Task: estimate the r2SCAN result for NiCd (P4/mmm).
Answer: computed band gap 0.0 eV